The reaction O-H* + Hf(MeCp)2Me(OMe) → O-Hf(MeCp)2Me* + MeOH (Hf(MeCp)2Me(OMe) = methoxo(methyl)bis(methylcyclopentadienyl)hafnium) at a full inhibitor layer of trimethoxy(propyl)silane (bound by Si(nPr)(OMe)3 + H* → SiC5H13O2* + CH4O; 2.5 per nm²) on a-HfO2 slab with 6.7 surface OH per nm² (1.19 nm² supercell, gas pressure 10 Pa) was studied in transition-state theory on ωB97M-V//r2SCAN+rVV10 (remark: not checked against measurements; a structure isn't fully relaxed; from a constrained structure, not a true saddle; one patch of a glass that a learned potential made; with estimated vibrations), where its log10 of the rate constant of the reaction from the adsorbed state in s⁻¹ (250 °C) equals -35.6.
Within HSE06 on r2SCAN geometries, a Ga atom (neighbours O at 1.91, 1.93, 2.05, 2.10 and 2.12 Å; H at 1.76 Å; nearest metal Ga at 2.99 Å; 1.76 Å from the defect) at an O vacancy holding one H (charge -1; as H on metal; the missing O was bonded to 2 In and 1 Ga; nearest metals Zn at 1.5 Å, In at 1.9 Å, Zn at 2.1 Å, Zn at 2.6 Å and Ga at 3.0 Å) in a-InGaZnO4 (cooling rate 270 K/ps) (remark: such values missed their lab check; a learned potential made the glass; metals trap two of the electrons, and in HSE06 such forms are almost never as stable as charge +1; includes a lasting rearrangement of the glass) is found to have a quadrupole coupling C_Q of ⁷¹Ga of 17.5 MHz and a field-gradient asymmetry η of 0.50.
An O atom (neighbours Ga at 1.83 Å (which has 5 O), Ga at 1.93 Å (5 O), In at 2.15 Å (5 O); 1.93 Å from the defect) at an O vacancy holding one H (charge -1; as H on metal; the missing O was bonded to 1 In and 2 Ga; nearest metals Ga at 1.6 Å, Ga at 2.2 Å, In at 2.5 Å, Ga at 2.7 Å and Ga at 3.5 Å) in amorphous In-Ga-Zn oxide (In:Ga:Zn = 2:3:1) was studied in LAK ΔSCF on r2SCAN geometries (remark: not checked against measurements; a learned potential made the glass; it may ionize in a larger cell; metals trap two of the electrons, and in HSE06 such forms are almost never as stable as charge +1; without the cell's charged background, about 0.2 eV higher per unit of positive charge), where its core-level O 1s binding-energy shift (relative to its element's mean in the defect-free film) equals -0.71 eV.
Tricarbonyl(2,3-dimethylbutadiene)ruthenium adsorbed on a full inhibitor layer of ethanol (bound by EtOH → C2H5O* + ½ H2; 4.7 per nm²) on clean Cu(111) surface (1.48 nm² of surface per supercell) was studied in rev-vdW-DF2//r2SCAN+rVV10 (remark: not checked against measurements), where its molecular adsorption energy (negative if bound) equals -0.39 eV.
the aqueous conversion of [MoCl2(OH)3(H2O)]⁻ (distorted octahedral, triplet) to [MoCl2(OH)3]⁻ (trigonal bipyramidal, triplet) (water gained or lost referenced to the liquid) was studied in r2SCAN-D4/SMD//B3LYP-D4 with no outer waters (remark: not checked against measurements), where its standard Gibbs energy change at 25 °C equals -9.6 kJ/mol.
Within transition-state theory on rev-vdW-DF2//r2SCAN+rVV10, the reaction C2H5* → H* + C2H4(g) (β-hydride elimination; the group's β H atom goes to a surface As atom that is bonded to its site) at two bonded surface atoms (Ga-C2H5 and bare As) on otherwise clean GaAs(110) (1.35 nm² cell) (remark: not checked against measurements) is found to have a log10 of the rate constant of crossing the barrier in s⁻¹ (400 °C) of 2.1, a log10 of the rate constant of crossing the barrier in s⁻¹ (550 °C) of 4.1 and a log10 of the rate constant of crossing the barrier in s⁻¹ (700 °C) of 5.4.
The initial uptake of bis(cyclopentadienyl)ruthenium after the inhibitor 3-hexyne (100 Pa; a layer with a one-molecule gap in each cell wherever it stays) on bare Ru(0001) vs. methylated amorphous SiO2 standing in for SiOCH, σ(Si-CH3) = 2.8 nm⁻², σ(OH) = 1.4 nm⁻² (p_precursor = 10 Pa) was studied in transition-state theory on optB88-vdW//r2SCAN+rVV10 (no better than guessing on published processes) (remark: r2SCAN+rVV10 missed its lab check on sticking probabilities; first steps on ideal surfaces, not a film's selectivity; one patch of a glass that a learned potential made; the slab may have a lower form; this approach missed its lab check on selectivity; uptake on Ru(0001) is rough; uptake on SiOCH may be too low), where its log10 of the uptake rate on Ru(0001) over that on SiOCH (150 °C) equals 6.5, its log10 of the uptake rate on Ru(0001) over that on SiOCH (250 °C) equals 4.3 and its log10 of the uptake rate on Ru(0001) over that on SiOCH (350 °C) equals 3.0.
Within rev-vdW-DF2, an ordered monolayer of the aminosilane C8H21NSi (O-H* + R-SiMe2(NMe2) → O-SiMe2R* + HNMe2, R = butyl) on hydroxylated α-Al2O3(0001) (15.3 bridging OH/nm²) (coverage 2.04 molecules nm⁻², 2 per surface cell) (remark: this kind of calculation missed its lab check) is found to have a monolayer thickness (from the uncoated surface's top atom to the molecules', not counting H) of 5.0 Å.
Within DFT-r2SCAN, a Ga atom (bonded to 4 O; 3.90 Å from the defect) at an O vacancy (charge +2; the missing O was bonded to 3 In and 1 Zn; nearest metals In at 2.1 Å, In at 2.4 Å, Zn at 2.5 Å, In at 2.8 Å and Zn at 3.1 Å) in amorphous In-Ga-Zn oxide (In:Ga:Zn = 2:1:1) (remark: not checked against measurements; a learned potential made the glass; includes a lasting rearrangement of the glass; without the cell's charged background, about 0.2 eV higher per unit of positive charge; with the core hole its sign may differ) is found to have an initial-state Ga 1s binding-energy shift (relative to its element's mean in the defect-free film) of -0.06 eV and an initial-state Ga 1s binding-energy shift (relative to the same atom without the defect) of 0.18 eV.
Within r2SCAN+rVV10, wurtzite Al0.75Sc0.25N co-doped with Zn on 8.33% of cation sites and O on 8.33% of anion sites (σ = 0, single SQS configuration, Al32Sc12Zn4N44O4) (remark: this method missed its lab check) is found to have an electromechanical coupling kt² of 17.4 %.
Within rev-vdW-DF2 + harmonic transition-state theory, outward carbon transport at the (110)-oriented rhodium surface (1.6 C/nm², subsurface (≤ 2.15 Å deep) → surface, most stable site of each) is found to have a log10 of the rate constant in s⁻¹ (200 °C) of 10.2, a log10 of the rate constant in s⁻¹ (300 °C) of 10.7 and a log10 of the rate constant in s⁻¹ (400 °C) of 11.1.
the gas-phase silylation SiCl(CH3)3 + Si2H6 → CH3Si(CH3)2SiH3 + SiH3Cl was studied in transition-state theory with Eckart tunneling on PW6B95-D3(BJ)//ωB97X-D3(BJ) (remark: not checked against measurements), where its log10 of the rate constant in cm³ molecule⁻¹ s⁻¹ (100 °C, high-pressure limit) equals -49.5, its log10 of the rate constant in cm³ molecule⁻¹ s⁻¹ (200 °C, high-pressure limit) equals -42.2, its log10 of the rate constant in cm³ molecule⁻¹ s⁻¹ (300 °C, high-pressure limit) equals -37.4 and its log10 of the rate constant in cm³ molecule⁻¹ s⁻¹ (400 °C, high-pressure limit) equals -34.0.
the aqueous cleavage of the Si-O bond of SiF3-OPO(OH)2 (a cluster model of phosphosilicate glass) by F⁻ (extra explicit waters: 3, etchant: 1 M, mechanism: associative) was studied in r2SCAN-D4/SMD//B3LYP-D4 (remark: this method missed its lab check), where its Gibbs energy of the reactant complex relative to the separated reactants (25 °C) equals -36.1 kJ/mol, its Gibbs energy of the first intermediate relative to the separated reactants (adduct, 25 °C) equals -59.9 kJ/mol, its Gibbs energy of the second transition state relative to the separated reactants (H transfer, 25 °C) equals -44.2 kJ/mol, its Gibbs energy of the second intermediate relative to the separated reactants (adduct, 25 °C) equals -65.1 kJ/mol, its Gibbs energy of the third transition state relative to the separated reactants (Si-F forms and H transfer, 25 °C) equals -51.5 kJ/mol and its Gibbs energy of the third intermediate relative to the separated reactants (adduct, 25 °C) equals -79.6 kJ/mol.
the formation of the ZrCl3⁺/Cl⁻ ion pair in electron collisions with free ZrCl4 molecules was studied in r2SCAN-D4//ωB97X-D3(BJ) (remark: not checked against measurements), where its thermochemical threshold energy at 0 K equals 9.15 eV.
A Ga–H defect pair (Ga_Si–H_i) in alpha-quartz SiO2 (charge +1, spin 1/2, about C1 symmetry, nucleus: Si with 4 O at 1.58 to 1.70 Å, 1.7 Å from the atom with the most spin) was studied in DFT-HSE06 (remark: HSE06, which gave the structure, may spread the hole too far; the isotropic part lacks core polarization), where its principal ²⁹Si hyperfine value (smallest in size) equals 28.7 MHz, its principal ²⁹Si hyperfine value (middle in size) equals 29.8 MHz and its principal ²⁹Si hyperfine value (largest in size) equals 31.2 MHz.
Within ωB97M-V//ωB97X-D3(BJ), gaseous TiCp2Cl2 (name: dichlorobis(cyclopentadienyl)titanium) (remark: not checked against measurements) is found to have a vertical ionization energy of 8.50 eV, an adiabatic ionization energy of 8.24 eV, a vertical electron affinity of 1.62 eV, an adiabatic electron affinity of 2.09 eV and an anion vertical detachment energy of 2.27 eV.
Zn on Li's site in ferroelectric LiTaO3 in R3c (in the growth that favours it most, with chemical potentials relative to the elements of 0 eV for Zn and -2.16 eV for Li) was studied in r2SCAN with HSE06 band edges (remark: not checked against measurements), where its formation energy with Fermi level at valence band top (charge +1) equals -3.73 eV and its formation energy with Fermi level in mid gap equals -1.01 eV.
The reaction Si2H6(g) + H* → SiH3* + SiH4(g) (exchange with a surface group; the molecule's Si atom gives one of its own H atoms to the leaving group, and takes the surface's) at a surface Si atom on H-covered Si(001)-2×1, strained by −3.0% in its plane (2.22 nm² cell) was studied in r2SCAN+rVV10 (remark: not checked against measurements), where its activation barrier (from the adsorbed state) equals 1.82 eV, its transition-state energy (relative to the separated reactants) equals 1.53 eV, its reverse barrier (from the adsorbed products) equals 1.96 eV and its overall barrier (largest rise from any state to a later one, desorption included) equals 1.82 eV.
Within DFT-HSE06, a Si dangling bond (backed by two Ge and one Si) with added OH near the interface of HfO2/SiO2 on Si0.75Ge0.25(001) strained to Si (interface 4: lower (001) face of Si0.75Ge0.25 abutting SiO2, 0.6 Å into Si0.75Ge0.25) (remark: one site in one model; shallow levels aren't counted; a lower structure may be missing) is found to have a stable charge across the gap of Si0.75Ge0.25 of 0.00 e.
Within DD-RSH-CAM, an interstitial H atom in alpha-Bi2Te3 (remark: a lower state may be missing; spin-orbit coupling matters here, and is left out; this method missed its lab check) is found to have a transition level above valence band (+1/-1) of 0.54 eV and a transition level below conduction band (+1/-1) of 0.16 eV.
Within rev-vdW-DF2, atomic hydrogen adsorbed on the Ru(0001) surface with 2.5 preadsorbed acetylacetonate ligands per nm² (1.59 nm² cell, acac: acetylacetonate) (remark: this method missed its lab check on clean surfaces) is found to have a formation energy (against H2(g)) of -0.63 eV.
N on O's site in amorphous In-Ga oxide (In:Ga = 2:1) was studied in DFT-HSE06 (remark: a learned potential made the glass; not checked against measurements, and a related check on crystals missed; the sites that gave a value needn't be typical), where its standard deviation over sites of the reaction energy of filling the O vacancy (from ½N2, charge 0 when empty and -1 when filled, Fermi level at the conduction band minimum) equals 0.65 eV and its standard deviation over sites of the reaction energy of filling the O vacancy (from ½N2, charge +2 when empty and -1 when filled, Fermi level at the conduction band minimum) equals 0.69 eV.
wurtzite GaN doped with 16.7% Gd on the cation sites ((0001) growth plane, +2% biaxial strain, disorder represented by a single quasi-random Ga40Gd8N48 supercell) was studied in r2SCAN+rVV10 (remark: this method missed its lab check), where its optical permittivity perpendicular to c equals 6.03 and its optical permittivity along c equals 6.01.
the gas-phase dissociative electron attachment e⁻ + c-Si5H10 → H9Si5⁻ (SMILES [SiH]1[SiH2][SiH2][SiH2][SiH2]1) + H (parent molecule: cyclopentasilane) was studied in r2SCAN-D4//ωB97X-D3(BJ) (remark: not checked against measurements), where its thermochemical threshold energy at 0 K equals 1.15 eV.
Within transition-state theory on r2SCAN+rVV10, the reaction OH* + EtOH → OEt* + H2O (EtOH = ethanol) on TiN(111) terminated by a full O overlayer where the next N plane would sit, with one H per three O (0.93 nm² supercell, gas pressure 10 Pa) (remark: not checked against measurements) is found to have a Arrhenius activation energy of desorption of the gaseous product (250 °C) of 0.57 eV, a log10 of the prefactor of desorption of the gaseous product in s⁻¹ (250 °C) of 15.8 and a log10 of the rate constant of desorption of the gaseous product in s⁻¹ (250 °C) of 10.3.
An O atom (bonded to 1 In, 1 Ga and 1 Zn; 3.68 Å from the defect) at an O vacancy (charge 0; the missing O was bonded to 1 In and 2 Ga; nearest metals In at 1.6 Å, Ga at 1.7 Å, Ga at 2.1 Å, Ga at 3.5 Å and Ga at 3.7 Å) in a-In–Ga–Zn–O with cation ratio In:Ga:Zn = 1:2:1 was studied in HSE06 on r2SCAN geometries (remark: such values missed their lab check; a learned potential made the glass; the sign means little, as η is near 1), where its quadrupole coupling C_Q of ¹⁷O equals -4.14 MHz.
the gas-phase oxidative addition Rh(hfac)(CO) + NH3 → RhH(hfac)(NH2)(CO) (hfac: hexafluoroacetylacetonate) was studied in transition-state theory with Eckart tunneling on PBE0-D3(BJ)//ωB97X-D3(BJ) (remark: the same calculation in ωB97M-V missed its lab check on rates; may be far slower at low pressure; the pair may be trapped as a complex), where its log10 of the rate constant in cm³ molecule⁻¹ s⁻¹ (100 °C, high-pressure limit) equals -13.2, its log10 of the rate constant in cm³ molecule⁻¹ s⁻¹ (200 °C, high-pressure limit) equals -13.4, its log10 of the rate constant in cm³ molecule⁻¹ s⁻¹ (300 °C, high-pressure limit) equals -13.5 and its log10 of the rate constant in cm³ molecule⁻¹ s⁻¹ (400 °C, high-pressure limit) equals -13.5.
a zero-bias junction of w-Al0.67Sc0.33N(0001) with Ti-terminated TiN(111) on both sides (10-cation-layer film, minority cations ordered in zigzag chains, NaCl-type TiN electrodes strained to the film's lattice, monodomain, sharp interfaces) was studied in TASK on r2SCAN+rVV10 geometries (remark: the same calculation in r2SCAN+rVV10 missed its lab check; the electrode is strained by up to 5.6%; includes any change in the interface's bonding), where its change in the electron barrier on polarization switching (pointing away from the electrode minus toward it) equals -1.18 eV.
Within RPBE//rev-vdW-DF2, the reaction Cu(cyclo[CCH2CH2CHCHCH2CH2CH])* → Cu* + cyclo[CCH2CH2CHCHCH2CH2CH]* on Al-terminated θ-CuAl2(001) (remark: the surface itself rearranges; the saddle has no imaginary mode on a rigid slab) is found to have an activation barrier from the adsorbed reactant of 0.34 eV.
Within CCSD(T)//ωB97X-D3(BJ), the process CrO2(OH)2(g) + e⁻ → CrO(OH)2(g) + O⁺(g) + 2e⁻ (remark: not checked against measurements; a large triples correction) is found to have a thermochemical threshold energy at 0 K of 18.35 eV.
Within DFT-r2SCAN, an In atom (bonded to 4 O; 2.86 Å from the defect) at interstitial H (charge -1; as H on metal; nearest metals Zn at 1.6 Å, In at 1.9 Å, In at 2.9 Å, Zn at 3.1 Å and In at 3.5 Å) in amorphous InZnO_x (In/Zn = 5/1) (remark: such values missed their lab check, which had only other elements; a learned potential made the glass; usually not the lowest form at this charge; the sign means little, as η is near 1) is found to have a quadrupole coupling C_Q of ¹¹⁵In of -167 MHz and a field-gradient asymmetry η of 0.92.
t-HfO2:Sc (P42/nmc) with 6.25% Sc on the cation sublattice and 1.56% charge-compensating V_O on the O sublattice (epitaxial constraint: polar phase (111), biaxial strain -3%, orientation of lowest energy for this phase, 1 SQS, Hf30Sc2O63) was studied in DFT-r2SCAN (remark: the same calculation in r2SCAN+rVV10 missed its lab check; the tetragonal cell is distorted, and is tetragonal only on average), where its mean static permittivity (at fixed strain) equals 20.7, its static permittivity normal to the film (at fixed strain, with its fourfold axis at about 55° to the film's normal) equals 17.4, its lowest principal static permittivity (at fixed strain) equals 15.9, its middle principal static permittivity (at fixed strain) equals 20.1 and its highest principal static permittivity (at fixed strain) equals 26.0.